Computed values

Compound	Symmetry	System	Method	Remark	Result
Co(CH$_{2}$CHCH$_{2}$)(CO)$_{3}$* + H* → Co(CO)$_{3}$* + CH$_{3}$CHCH$_{2}$* step on the (0001) surface of Co	-	-	harmonic transition-state theory on rev-vdW-DF2	this method missed its lab check on barriers; a ligand is bound by another atom than usual	log10 k$_{fwd}$ (s⁻¹ per site, unit coverages) at 200 °C 1.8; log10 k$_{fwd}$ (s⁻¹ per site, unit coverages) at 300 °C 3.8; log10 k$_{fwd}$ (s⁻¹ per site, unit coverages) at 400 °C 5.3; log10 of the reverse rate coefficient in s⁻¹ per surface site at 300 °C, for unit coverages of the reacting species 1.9
amorphous Ga-Zn oxide (Ga:Zn = 5:1)	-	O atom (bonded to 2 Ga and 1 Zn; 2.79 Å from the defect) at interstitial H (charge -1; as H on metal; nearest metals Ga at 1.6 Å, Ga at 2.7 Å, Ga at 3.2 Å, Ga at 3.2 Å and Zn at 3.4 Å)	HSE06 on r2SCAN geometries	such values missed their lab check; a learned potential made the glass; usually not the lowest form at this charge; includes a lasting rearrangement of the glass	¹⁷O quadrupole coupling constant (C_Q) 4.28 MHz
cleavage of the Si–N bond of the silicon nitride cluster model Si(NHSiH$_{3}$)$_{2}$(NH$_{2}$)-NHSiH$_{3}$ by HF in aqueous solution	-	associative attack at 1 molar etchant, with 3 more water molecules included explicitly	LC-ωPBE-D3(BJ)/SMD//B3LYP-D4	this method missed its lab check	G(INT4, adduct) − G(separated reactants) at 25 °C -7.7 kJ/mol; TS4 Gibbs energy ΔG referenced to the separate reactants at 25 °C (Si–N bond rupture) 3.1 kJ/mol
2H-AlN	-	gallium–lithium complex (Ga$_{\mathrm{Al}}$–Li$_{\mathrm{Al}}$), Q = -1, S = 1/2, point group ~Cs	HSE06	-	summed spin population Σρ(Al) 0.00 electrons; summed spin population Σρ(Ga) -0.01 electrons; summed spin population Σρ(Li) 0.02 electrons; summed spin population Σρ(N) 0.99 electrons
a single Pt adatom on Mo(211)	-	-	transition-state theory on RPBE with r2SCAN+rVV10's prefactor	the same calculation in r2SCAN+rVV10 missed its lab check on barriers	single-path hopping rate in the most favourable direction at 25 °C 4.1e+06 s⁻¹; single-path hopping rate in the most favourable direction at 100 °C 5.3e+07 s⁻¹; single-path hopping rate in the most favourable direction at 250 °C 9.6e+08 s⁻¹; single-path hopping rate in the most favourable direction at 400 °C 4.8e+09 s⁻¹
amorphous Ga-Zn oxide (Ga:Zn = 2:1)	-	Ga atom (bonded to 5 O; 3.05 Å from the defect) at interstitial H (charge -1; as a hydroxyl; nearest metals Ga at 2.4 Å, Ga at 2.6 Å, Ga at 2.8 Å, Ga at 2.9 Å and Ga at 3.1 Å)	LAK on r2SCAN geometries	such values missed their lab check; a learned potential made the glass; metals trap two of the electrons	⁷¹Ga quadrupole coupling C_Q (eQV_zz/h) 18.4 MHz
non-crystalline In–Ga–Zn oxide with [In]:[Ga]:[Zn] = 3:1:1	-	O atom (bonded to 3 In and 1 Zn; 2.70 Å from the defect) at an O vacancy holding one H (charge +1; as H on metal; the missing O was bonded to 2 In, 1 Ga and 1 Zn; nearest metals Ga at 1.7 Å, In at 2.2 Å, In at 2.3 Å, Zn at 2.7 Å and Ga at 3.2 Å)	LAK on r2SCAN geometries	such values missed their lab check; a learned potential made the glass; includes a lasting rearrangement of the glass	¹⁷O quadrupole coupling constant (C_Q) 2.77 MHz
amorphous ternary oxide containing indium and zinc in a mole ratio of 1 to 3	-	O atom (of those within 4 Å) whose 1s level changes most at an O vacancy (charge 0)	r2SCAN with half a core hole	such values missed their lab check; a learned potential made the glass; most sites may ionize in a larger cell; some sites aren't minima in HSE06; some sites include a lasting rearrangement of the glass	O K-edge XANES onset shift vs. the same atom without the defect (max of 27 sites) 0.27 eV; O K-edge NEXAFS onset shift scatter (1σ, N = 27 sites) 0.32 eV; mean change in the oxygen K-edge X-ray absorption onset energy of the same atom on introducing the defect (3 sites coordinated to 2 In and 2 Zn) -0.50 eV; mean change in the oxygen K-edge X-ray absorption onset energy of the same atom on introducing the defect (4 sites coordinated to 3 In and 1 Zn) -0.52 eV; mean change in the oxygen K-edge X-ray absorption onset energy of the same atom on introducing the defect (11 sites coordinated to 1 In and 3 Zn) -0.29 eV; per-atom defect-induced shift of the O K-edge onset, averaged over the 7 O sites coordinated by 4 Zn -0.21 eV
aqueous conversion of [Zr(C6H5O)(OH)3(H2O)2] (distorted octahedral, singlet, ligand bound by 1 phenolic O) to [Zr(C6H5O)(OH)3(H2O)3] (pentagonal bipyramidal, singlet, ligand bound by 1 phenolic O)	-	balanced by liquid water; ligand, in any protonation state: phenolate	PBE0-D3(BJ)/SMD//B3LYP-D4 with no outer waters	not checked against measurements	standard Gibbs energy change at 25 °C 42.5 kJ/mol
single Fe adatom at a close-packed step of Au(100)	-	-	RPBE	-	E(step foot) − E(terrace) -0.069 eV
perovskite PbTiO3 with 6 Zr for Ti in 8 formula units	-	one quasi-random cell, stress-free, space group Cc, pseudocubic axes a ≤ b ≤ c, single domain at 0 K and fixed strain	LDA	the same calculation in r2SCAN+rVV10 missed its lab check; the cell is polar, so this may be a frozen ferroelectric's response	smallest eigenvalue of the static dielectric tensor 49.8; middle eigenvalue of ε$_{static}$ 97.4; maximum principal static relative permittivity 103
reaction iPr-dad* → CH3CH(CH3)NCHCH* + CH3CH(CH3)N* on Al-terminated NiAl(100)	-	iPr-dad: 1,4-diisopropyl-1,4-diazabutadiene	harmonic transition-state theory on optB88-vdW//rev-vdW-DF2	the same calculation in rev-vdW-DF2 missed its lab check on barriers	log10 k$_{f}$(200 °C) in s⁻¹ 7.5; log10 k$_{f}$(300 °C) in s⁻¹ 8.6; log10 k$_{f}$(400 °C) in s⁻¹ 9.3; log10 of the reverse rate coefficient in s⁻¹ per surface site at 300 °C, for unit coverages of the reacting species -0.1; log10 of the probability of reaction per surface impingement from the gas at 300 °C 0.0
SiHN(CH$_{3}$)$_{2}$* → N(CH$_{3}$)$_{2}$* + SiH* on the Sc/Si-terminated ScSi(010) surface (lattice parameters c < a < b)	-	-	r2SCAN+rVV10//rev-vdW-DF2	not checked against measurements	ΔE$_{rxn}$ (species adsorbed separately) -0.47 eV
vanadium in place of an tantalum atom in amorphous Ta$_{50}$C$_{25}$N$_{25}$	-	arithmetic mean over sites	r2SCAN	not checked against measurements; a learned potential made the glass	E$_{f}$ of the substitutional defect relative to bulk V and bulk Ta 0.08 eV
(Ca,Mo)-codoped HfO$_{2}$ in the non-polar Pbcn phase, with Ca on 3.12% and Mo on 3.12% of cation sites	-	unstressed, disorder represented by a single Hf$_{30}$CaMoO$_{64}$ quasirandom cell	r2SCAN	not checked against measurements	energy referenced to the polar Pca21 structure 12.2 meV per formula unit
non-crystalline In–Ga–Zn oxide with [In]:[Ga]:[Zn] = 4:2:3	-	H atom (neighbours Ga at 1.73 Å (which has 5 O), Zn at 1.75 Å (4 O); nearest O at 2.50 and 2.67 Å) at an O vacancy with one H 2.8 Å away (charge -1; as H on metal; the missing O was bonded to 3 In; the metals nearest to the vacant site are In at 1.9 Å, In at 2.0 Å, In at 2.5 Å, In at 3.1 Å and In at 3.2 Å)	LAK on r2SCAN geometries	such values missed their lab check, which had only other elements; a learned potential made the glass; metals trap two of the electrons, and in HSE06 such forms are almost never as stable as charge +1; the sign means little, as η is near 1	²H C_Q -0.041 MHz; electric field gradient asymmetry parameter 0.96
3C-SiC	-	nickel at the silicon position, 3C polytype, charge -1, spin 3/2, about Td symmetry, nucleus: Ni with 4 C at 1.98 Å, part of the defect and with the most spin	r2SCAN on HSE06 geometries	transition-metal guests' couplings missed their lab check; much of the isotropic part may be the PAW potential's error; the orbital term is left out, and may be large	A$_{iso}$(⁶¹Ni) 30.6 MHz
monoclinic ZrO$_{2}$	-	scandium–silicon complex (Sc$_{\mathrm{Zr}}$–Si$_{\mathrm{Zr}}$), charge -1, atom: Si with 4 O at 1.64 to 1.72 Å, part of the defect	HSE06 ΔSCF on r2SCAN geometries	such values missed their lab check; the frozen core may make Si's shifts 10 to 20% too large	Si 2p core-level binding energy shift relative to substitutional Si on the Zr site in charge state 0 -0.35 eV
HfZrO4	Pc	Ta on Hf's site next to interstitial H, net spin 1 μB at charge +1 and 0 μB at charge 0, in a metastable form at charge +1	r2SCAN	one charge is never the lowest (negative U); one vibration describes it poorly; the host also self-traps holes; such barriers missed their lab check, and real ones can be far lower	hole capture barrier E$_{b}$ (classical, CCD, initial charge state q = 0) 0.00 eV
NbAl$_{3}$	No. 139	vanadium diffusion by exchange with a vacancy, occupying the Al lattice site, associated with a missing Al atom	RPBE on r2SCAN geometries	the same calculation in r2SCAN missed its lab check; an upper bound	activation energy for diffusion with a frozen-in vacancy concentration 0.89 eV
a 5-atom Mn cluster on bare wurtzite ZnO(10-10)	-	lowest form found, unreacted with the surface	r2SCAN+rVV10	this method missed its lab check; rests on an intact structure that is metastable against reacting with the surface; the flat form isn't level	E_3 + E_2 − E$_{N}$ (adsorbed clusters, N the total number of atoms) 0.21 eV
amorphous ternary oxide containing gallium and zinc in a mole ratio of 1 to 1	-	O atom (bonded to 4 Zn; 2.98 Å from the defect) at an O vacancy holding one H (charge +1; as H on metal; the missing O was bonded to 1 Ga and 3 Zn; nearest metals Ga at 1.9 Å, Zn at 2.1 Å, Zn at 2.7 Å, Ga at 2.8 Å and Zn at 3.1 Å)	r2SCAN	not checked against measurements; a learned potential made the glass; without the cell's charged background, about 0.2 eV higher per unit of positive charge; with the core hole its sign may differ	initial-state O 1s core-level binding energy shift relative to the O average in the defect-free film 0.62 eV; change in the atom's initial-state O 1s binding energy on introducing the defect 0.19 eV
non-crystalline In–Ga–Zn oxide with [In]:[Ga]:[Zn] = 1:2:1	-	O atom (bonded to 3 In and 1 Ga at 1.88 to 2.39 Å), pristine, quenched model 8	LAK on r2SCAN geometries	such values missed their lab check; a learned potential made the glass	¹⁷O quadrupole coupling constant (C_Q) -2.24 MHz
amorphous HfO2 with 6.7 OH per nm²	-	surface O atom (bonded to 3 Hf, and to Si of the adsorbate; 2.5 Å below the adsorbate-free surface's top heavy atom) beside intact adsorbed SiH2, coverage 0.84 per nm²	r2SCAN on r2SCAN+rVV10 geometries	one small patch, and a learned potential made the glass; at best metastable, as a reacted form is lower; a bond of the surface opens	Bader effective charge of oxygen in the ground state -1.45 e; net Bader charge of the core-ionized oxygen atom, core-hole charge included -0.88 e
amorphous In-Ga oxide (In:Ga = 1:5)	-	O atom (bonded to 3 Ga; 2.65 Å from the defect) at interstitial H (charge -1; as a hydroxyl; nearest metals Ga at 2.5 Å, Ga at 2.5 Å, Ga at 2.6 Å, Ga at 2.6 Å and Ga at 3.0 Å)	r2SCAN	such values missed their lab check; a learned potential made the glass; metals trap two of the electrons, and in HSE06 such forms are almost never as stable as charge +1	¹⁷O quadrupole coupling constant (C_Q) 5.48 MHz; electric field gradient asymmetry parameter 0.16
SiH3SiH2SiH2 adsorbed on Ni/Si-terminated NiSi(111) precovered with 1.9 (EtCp) per nm²	-	1.54 nm² cell	r2SCAN+rVV10//rev-vdW-DF2	the same calculation in rev-vdW-DF2 missed its lab check on clean surfaces; the clean surface's cell may differ in width	E$_{ads}$ − E$_{ads}$(clean surface), positive if weaker 0.07 eV
gaseous Zn(MeCp)	-	name: (methylcyclopentadienyl)zinc	G0W0@ωB97X-D3(BJ)//ωB97X-D3(BJ)	not checked against measurements	E$_{B}$ of occupied level 1 (numbered from the HOMO, degenerate levels grouped) 7.7 eV; E$_{B}$ of occupied level 2 (numbered from the HOMO, degenerate levels grouped) 8.3 eV; E$_{B}$ of occupied level 3 (numbered from the HOMO, degenerate levels grouped) 8.5 eV; E$_{B}$ of occupied level 4 (numbered from the HOMO, degenerate levels grouped) 12.4 eV; E$_{B}$ of occupied level 5 (numbered from the HOMO, degenerate levels grouped) 12.7 eV; E$_{B}$ of occupied level 6 (numbered from the HOMO, degenerate levels grouped) 13.4 eV
clean β-Si$_{3}$N$_{4}$(0001) surface	-	intact adsorbed SiHCl3, adsorbed at a surface density of 0.67 × 10¹⁴ per cm²	r2SCAN on r2SCAN+rVV10 geometries	the surface is metastable, as it has a lower form; at best metastable, as a reacted form is lower	ΔVL on adsorption with respect to the adsorbate-free substrate -0.67 eV
the gas-phase reaction Ti(NiPr2)(OMe)3 → Ti(OMe)3 + NiPr2	-	-	PBE0-D3(BJ)	not checked against measurements	entropy change of the reaction at 298 K and 1 bar 207 J/(mol K)
Zn-substituted AlAs (F-43m, Al-site dopant fraction 6.25%, dopant concentration 1.4×10²¹ cm⁻³)	-	periodic neutral impurities, r2SCAN lattice of the undoped host, spin-orbit coupling neglected	HSE06 on r2SCAN geometries	not checked against measurements	band velocity at the Fermi surface normalized to the undoped band's (corrected for the dopant array's band folding) 1.02; spectral weight of the unfolded band at the Fermi surface 78 %; site-projected band weight on Zn (Fermi surface) 5.0 %; projected weight of the undoped band on the atom to be replaced, at the Fermi surface 1.1 %
amorphous ternary oxide containing indium and gallium in a mole ratio of 2 to 1	-	H atom (neighbours In at 1.78 Å (which has 5 O), In at 1.93 Å (4 O); nearest O at 2.48 and 2.51 Å) at interstitial H (charge -1; as H on metal; nearest metals In at 1.8 Å, In at 1.9 Å, In at 2.9 Å, In at 3.0 Å and Ga at 3.7 Å)	HSE06 on r2SCAN geometries	such values missed their lab check, which had only other elements; a learned potential made the glass; usually not the lowest form at this charge	²H C_Q 0.071 MHz; electric field gradient asymmetry parameter 0.30
MgAl2O4 spinel	Fd-3m	interstitial Pt	r2SCAN with HSE06 band edges	a lower state may be missing	zero-phonon line for electron capture in charge state +1 3.68 eV; E$_{rel}$ (e⁻ capture at q = +1) 1.13 eV; average vibrational quantum for electron capture by a centre of charge +1 81 meV; Huang–Rhys factor (lower bound) for electron capture in the +1 charge state 14.0; classical energy barrier to non-radiative electron capture by the defect in charge state +1 1.44 eV; emission bandwidth at 300 K for electron capture by a center of charge +1 0.74 eV